Relaxed structures from a DFT study of one impact of a neutral 25 eV Ar atom on initially bare TiN(100), after adding 8.4 Cl per nm²; incident along the normal, on a line that passes 1.36 Å from Cl 2.2 Å above the top and 1.01 Å from N 0.3 Å below the top

They can include metastable forms, forms that only their symmetry keeps from distorting, and reference structures, such as a clean host or a free molecule. Many lattices were held, and may come from another functional. Learned potentials proposed many of the starting structures, and made any amorphous part.

A slab (21 Cl, 112 N and 112 Ti atoms), relaxed in r2SCAN with the first 56 atoms held:
245
Lattice="12.673 8.4487 0 -4.2243 16.8974 0 0 0 22.7" pbc="T T F"
N 0 0 2
Ti 0 2.112 2
N 2.112 2.112 2
N 0 4.224 2
Ti 2.112 4.224 2
N 4.224 4.224 2
Ti 6.337 4.224 2
Ti 0 6.337 2
N 2.112 6.337 2
Ti 4.224 6.337 2
N 6.337 6.337 2
Ti 8.449 6.336 2
Ti -2.112 8.449 2
N 0 8.449 2
Ti 2.112 8.449 2
N 4.224 8.449 2
Ti 6.337 8.449 2
N 8.449 8.449 2
Ti 10.561 8.449 2
N -2.112 10.561 2
Ti 0 10.561 2
N 2.112 10.561 2
Ti 4.224 10.561 2
N 6.337 10.561 2
Ti 8.449 10.561 2
N 10.561 10.561 2
Ti -2.112 12.673 2
N 0 12.673 2
Ti 2.112 12.673 2
N 4.224 12.673 2
Ti 6.337 12.673 2
N 8.449 12.673 2
Ti 10.561 12.673 2
N -2.112 14.785 2
Ti 0 14.785 2
N 2.112 14.785 2
Ti 4.224 14.785 2
N 6.337 14.785 2
Ti 8.449 14.785 2
N 10.561 14.785 2
Ti -2.112 16.897 2
N 0 16.897 2
Ti 2.112 16.897 2
N 4.224 16.897 2
Ti 6.337 16.897 2
N 8.449 16.897 2
Ti 0 19.01 2
N 2.112 19.01 2
Ti 4.224 19.01 2
N 6.337 19.01 2
Ti 8.449 19.01 2
N 4.224 21.122 2
Ti 6.337 21.122 2
N 8.449 21.122 2
N 6.337 23.234 2
Ti 8.449 23.234 2
N 0.001 2.117 4.008
N 2.112 4.224 4.021
N 6.337 4.224 4.021
N -0.001 6.331 4.008
N 4.223 6.331 4.008
N 8.448 6.331 4.008
N -2.112 8.449 3.989
N 2.113 8.449 3.989
N 6.336 8.449 3.99
N 10.561 8.449 3.989
N 0.001 10.566 4.008
N 4.225 10.567 4.008
N 8.45 10.566 4.008
N -2.112 12.673 4.021
N 2.112 12.673 4.021
N 6.337 12.673 4.021
N 10.561 12.673 4.021
N -0.001 14.78 4.008
N 4.223 14.78 4.008
N 8.447 14.78 4.008
N -2.112 16.897 3.989
N 2.113 16.897 3.99
N 6.336 16.897 3.989
N 0.001 19.015 4.008
N 4.225 19.015 4.008
N 8.45 19.015 4.008
N 6.337 21.122 4.021
N 8.447 23.229 4.008
Ti 0 0 4.097
Ti 2.113 2.119 4.061
Ti 0 4.224 4.073
Ti 4.224 4.224 4.073
Ti 2.111 6.33 4.061
Ti 6.336 6.33 4.061
Ti 0 8.449 4.097
Ti 4.225 8.449 4.097
Ti 8.448 8.449 4.097
Ti -2.111 10.568 4.061
Ti 2.113 10.568 4.061
Ti 6.338 10.568 4.061
Ti 10.562 10.568 4.061
Ti 0 12.673 4.073
Ti 4.224 12.673 4.073
Ti 8.449 12.673 4.073
Ti -2.113 14.779 4.061
Ti 2.111 14.779 4.061
Ti 6.335 14.779 4.061
Ti 10.56 14.779 4.061
Ti 0.001 16.897 4.097
Ti 4.224 16.897 4.097
Ti 8.448 16.897 4.097
Ti 2.113 19.017 4.061
Ti 6.338 19.016 4.061
Ti 4.225 21.122 4.073
Ti 8.449 21.122 4.073
Ti 6.335 23.227 4.061
Ti -2.112 8.449 6.115
Ti 2.113 8.449 6.115
Ti 6.336 8.449 6.115
Ti 10.561 8.449 6.115
Ti -2.112 16.897 6.115
Ti 2.113 16.898 6.115
Ti 6.336 16.898 6.115
N 0 0 6.185
N 2.114 2.115 6.207
Ti 0.001 2.168 6.155
N 0 4.225 6.22
Ti 2.112 4.225 6.199
N 4.224 4.225 6.22
Ti 6.337 4.224 6.199
Ti -0.001 6.281 6.155
N 2.112 6.334 6.207
Ti 4.224 6.281 6.156
N 6.336 6.334 6.207
Ti 8.448 6.281 6.156
N 0.001 8.449 6.185
N 4.225 8.449 6.185
N 8.448 8.449 6.186
N -2.111 10.563 6.207
Ti 0.001 10.617 6.155
N 2.113 10.564 6.207
Ti 4.225 10.617 6.156
N 6.337 10.563 6.207
Ti 8.45 10.617 6.155
N 10.562 10.564 6.207
Ti -2.112 12.673 6.199
N 0 12.673 6.22
Ti 2.112 12.673 6.199
N 4.225 12.673 6.22
Ti 6.337 12.673 6.199
N 8.449 12.673 6.22
Ti 10.561 12.673 6.199
Ti -0.001 14.729 6.155
Ti 4.224 14.73 6.156
Ti 8.448 14.73 6.155
N -2.113 14.783 6.207
N 2.112 14.783 6.207
N 6.336 14.783 6.207
N 10.56 14.783 6.207
N 0.001 16.898 6.185
N 4.224 16.898 6.185
N 8.448 16.898 6.185
N 2.113 19.013 6.207
N 6.337 19.012 6.207
Ti 0.001 19.066 6.156
Ti 4.225 19.066 6.155
Ti 8.45 19.066 6.155
N 4.225 21.122 6.22
Ti 6.337 21.122 6.199
N 8.449 21.122 6.22
N 6.336 23.231 6.207
Ti 8.448 23.178 6.155
Ti 0 0 8.15
N -2.112 8.449 8.143
Ti 0 8.449 8.15
N 2.113 8.449 8.143
Ti 4.225 8.449 8.15
N 6.336 8.449 8.144
N 10.561 8.449 8.144
N -2.111 16.897 8.144
Ti 0.001 16.897 8.15
N 2.113 16.898 8.144
Ti 4.224 16.898 8.15
N 6.336 16.897 8.143
Ti 8.449 16.898 8.15
N 0.002 2.107 8.219
N 2.112 4.225 8.239
N 6.337 4.225 8.239
N -0.001 6.341 8.219
N 4.224 6.341 8.219
N 8.448 6.341 8.219
Ti 8.449 8.449 8.15
N 0.002 10.556 8.219
N 4.225 10.557 8.219
N 8.45 10.557 8.219
N -2.112 12.674 8.239
N 2.112 12.674 8.239
N 6.337 12.673 8.239
N 10.562 12.673 8.239
N -0.001 14.79 8.219
N 4.224 14.79 8.219
N 8.447 14.79 8.219
N 0.001 19.005 8.219
N 4.225 19.005 8.219
N 8.45 19.005 8.219
N 6.337 21.122 8.239
N 8.447 23.239 8.219
Ti 2.114 2.055 8.459
Ti 0 4.225 8.486
Ti 4.224 4.225 8.487
Ti 2.111 6.394 8.458
Ti 6.336 6.394 8.458
Ti -2.111 10.504 8.458
Ti 2.113 10.503 8.459
Ti 6.338 10.503 8.458
Ti 10.562 10.504 8.458
Ti 0.001 12.673 8.486
Ti 4.225 12.673 8.486
Ti 8.449 12.673 8.486
Ti -2.113 14.843 8.459
Ti 2.111 14.843 8.458
Ti 6.336 14.843 8.459
Ti 10.56 14.843 8.458
Ti 2.113 18.952 8.458
Ti 6.338 18.952 8.458
Ti 4.225 21.122 8.486
Ti 8.449 21.122 8.487
Ti 6.336 23.292 8.459
Cl 2.114 1.68 10.654
Cl 0 4.226 10.688
Cl 4.223 4.226 10.688
Cl 2.107 6.772 10.653
Cl 6.335 6.769 10.653
Cl -2.108 10.127 10.654
Cl 2.117 10.126 10.655
Cl 6.34 10.126 10.654
Cl 10.563 10.129 10.654
Cl 0.002 12.671 10.687
Cl 4.224 12.673 10.687
Cl 8.447 12.675 10.687
Cl -2.114 15.218 10.654
Cl 2.108 15.22 10.654
Cl 6.332 15.22 10.655
Cl 10.557 15.219 10.654
Cl 2.114 18.577 10.653
Cl 6.342 18.574 10.653
Cl 4.226 21.12 10.688
Cl 8.449 21.12 10.688
Cl 6.335 23.666 10.654

A slab after an impact (21 Cl, 112 N and 112 Ti atoms), relaxed in r2SCAN with the first 56 atoms held:
245
Lattice="12.673 8.4487 0 -4.2243 16.8974 0 0 0 22.7" pbc="T T F"
N 0 0 2
Ti 0 2.112 2
N 2.112 2.112 2
N 0 4.224 2
Ti 2.112 4.224 2
N 4.224 4.224 2
Ti 6.337 4.224 2
Ti 0 6.337 2
N 2.112 6.337 2
Ti 4.224 6.337 2
N 6.337 6.337 2
Ti 8.449 6.336 2
Ti -2.112 8.449 2
N 0 8.449 2
Ti 2.112 8.449 2
N 4.224 8.449 2
Ti 6.337 8.449 2
N 8.449 8.449 2
Ti 10.561 8.449 2
N -2.112 10.561 2
Ti 0 10.561 2
N 2.112 10.561 2
Ti 4.224 10.561 2
N 6.337 10.561 2
Ti 8.449 10.561 2
N 10.561 10.561 2
Ti -2.112 12.673 2
N 0 12.673 2
Ti 2.112 12.673 2
N 4.224 12.673 2
Ti 6.337 12.673 2
N 8.449 12.673 2
Ti 10.561 12.673 2
N -2.112 14.785 2
Ti 0 14.785 2
N 2.112 14.785 2
Ti 4.224 14.785 2
N 6.337 14.785 2
Ti 8.449 14.785 2
N 10.561 14.785 2
Ti -2.112 16.897 2
N 0 16.897 2
Ti 2.112 16.897 2
N 4.224 16.897 2
Ti 6.337 16.897 2
N 8.449 16.897 2
Ti 0 19.01 2
N 2.112 19.01 2
Ti 4.224 19.01 2
N 6.337 19.01 2
Ti 8.449 19.01 2
N 4.224 21.122 2
Ti 6.337 21.122 2
N 8.449 21.122 2
N 6.337 23.234 2
Ti 8.449 23.234 2
N 0.002 2.119 4.007
N 2.112 4.224 4.018
N 6.339 4.224 4.02
N -0.002 6.333 4.02
N 4.225 6.326 4.001
N 8.45 6.335 4.022
N -2.112 8.448 4.003
N 2.107 8.443 3.995
N 6.341 8.443 3.996
N 10.559 8.449 4.003
N -0.005 10.561 4.001
N 4.224 10.564 3.987
N 8.454 10.564 4.001
N -2.117 12.672 4.02
N 2.11 12.674 4.006
N 6.341 12.675 4.007
N 10.565 12.675 4.021
N -0.003 14.78 4.006
N 4.225 14.784 4.005
N 8.452 14.784 4.009
N -2.113 16.896 3.989
N 2.113 16.897 3.99
N 6.338 16.9 3.99
N 0.003 19.011 4.007
N 4.225 19.016 4.011
N 8.447 19.014 4.006
N 6.335 21.126 4.023
N 8.444 23.232 4.009
Ti 2.113 2.116 4.063
Ti 0 4.23 4.07
Ti 4.223 4.218 4.065
Ti 2.11 6.329 4.063
Ti 6.343 6.328 4.063
Ti -0.002 8.444 4.064
Ti 4.224 8.439 4.079
Ti 8.449 8.449 4.066
Ti 12.67 8.452 4.1
Ti -2.119 10.564 4.064
Ti 2.108 10.559 4.096
Ti 6.342 10.561 4.096
Ti 10.567 10.565 4.063
Ti -0.006 12.672 4.06
Ti 4.226 12.678 4.061
Ti 8.456 12.677 4.062
Ti -2.117 14.777 4.063
Ti 2.11 14.781 4.055
Ti 6.339 14.785 4.059
Ti 10.562 14.784 4.065
Ti -0.004 16.897 4.095
Ti 4.229 16.902 4.099
Ti 8.451 16.898 4.102
Ti 2.116 19.017 4.06
Ti 6.334 19.02 4.064
Ti 4.227 21.124 4.071
Ti 8.446 21.123 4.07
Ti 6.334 23.231 4.067
Ti 0.001 2.168 6.146
Ti 4.228 6.273 6.137
Ti -2.076 8.439 6.147
Ti 2.066 8.402 6.111
Ti 6.38 8.407 6.111
Ti 10.522 8.444 6.141
Ti -0.042 10.583 6.146
Ti 4.227 10.605 6.119
Ti 8.49 10.593 6.145
Ti 2.102 12.711 6.148
Ti 6.348 12.713 6.15
Ti -0.005 14.731 6.148
Ti 4.221 14.735 6.147
Ti -2.111 16.889 6.117
Ti 2.115 16.885 6.119
Ti 6.336 16.891 6.122
Ti 0.01 19.054 6.144
N 2.117 2.113 6.2
N 0.004 4.235 6.222
Ti 2.109 4.23 6.186
N 4.228 4.212 6.208
Ti -0.005 6.32 6.191
N 2.111 6.327 6.206
N 6.341 6.328 6.203
Ti 8.455 6.318 6.195
N -0.003 8.446 6.199
N 4.225 8.441 6.176
N 8.449 8.451 6.204
N 12.667 8.45 6.201
N -2.125 10.561 6.209
N 2.104 10.558 6.189
N 6.344 10.562 6.193
N 10.574 10.569 6.203
Ti -2.112 12.678 6.185
N -0.007 12.666 6.204
N 4.225 12.67 6.2
N 8.459 12.676 6.207
Ti 10.568 12.687 6.201
Ti 8.459 14.742 6.157
N -2.117 14.779 6.205
N 2.111 14.785 6.192
N 6.341 14.791 6.195
N 10.564 14.788 6.217
N 0.001 16.893 6.185
N 4.226 16.899 6.191
N 8.454 16.902 6.208
N 2.115 19.008 6.207
N 6.334 19.016 6.204
Ti 4.221 19.061 6.154
Ti 8.445 19.065 6.152
Ti 2.123 21.121 6.196
N 4.224 21.13 6.225
Ti 6.323 21.135 6.2
N 8.442 21.127 6.215
N 6.332 23.24 6.22
Ti 8.441 23.188 6.16
Ti 4.226 8.45 8.122
Ti 2.133 10.547 8.148
N -2.109 16.883 8.145
Ti 0 16.894 8.149
N 2.113 16.876 8.145
N 0.024 2.131 8.19
N 2.124 4.222 8.232
N 4.231 6.317 8.159
N 0.011 6.362 8.245
N 8.439 6.36 8.249
N -2.098 8.442 8.178
N 2.128 8.461 8.162
N 6.315 8.454 8.165
N 10.545 8.466 8.174
N 4.224 10.531 8.211
Ti 6.317 10.548 8.157
N -0.018 10.571 8.172
N 8.469 10.584 8.165
N -2.111 12.671 8.245
N 2.116 12.673 8.202
N 6.331 12.676 8.198
N 0.007 14.77 8.208
N 4.221 14.77 8.209
N 8.435 14.778 8.213
Ti -4.209 16.902 8.164
Ti 4.229 16.892 8.158
N 6.335 16.89 8.155
Ti 8.433 16.905 8.177
N 0.007 18.979 8.209
N 4.223 19.007 8.219
N 8.422 19.02 8.187
N 2.114 21.107 8.238
N 6.326 21.132 8.242
N 8.451 23.249 8.219
N 10.565 12.681 8.251
Ti 2.099 2.051 8.448
Ti 0.03 8.478 8.439
Ti 8.407 8.501 8.443
Ti 4.225 12.646 8.438
Ti 2.114 14.808 8.443
Ti 6.335 14.819 8.446
Ti 4.229 4.159 8.477
Ti 0.031 4.253 8.5
Ti 2.171 6.38 8.464
Ti 6.296 6.373 8.454
Ti -2.151 10.524 8.462
Ti 10.609 10.534 8.457
Ti 0.002 12.638 8.473
Ti 8.439 12.641 8.476
Ti -2.101 14.821 8.454
Ti 10.535 14.833 8.487
Ti 2.131 18.94 8.463
Ti 6.335 18.96 8.453
Ti 4.223 21.118 8.504
Ti 8.43 21.139 8.483
Ti 6.33 23.314 8.489
Cl 2.009 1.62 10.639
Cl 6.025 6.568 10.644
Cl 2.549 6.679 10.64
Cl 0.314 8.803 10.627
Cl 8.046 8.916 10.619
Cl -2.521 10.152 10.632
Cl 10.925 10.263 10.642
Cl 2.152 15.094 10.649
Cl 4.216 3.986 10.67
Cl 0.132 4.385 10.695
Cl 4.227 12.328 10.663
Cl 0.138 12.408 10.675
Cl 8.249 12.406 10.67
Cl -1.997 15.136 10.656
Cl 6.276 15.126 10.652
Cl 10.317 15.069 10.682
Cl 2.204 18.496 10.652
Cl 6.345 18.575 10.65
Cl 4.221 21.153 10.705
Cl 8.402 21.187 10.678
Cl 6.447 23.67 10.675
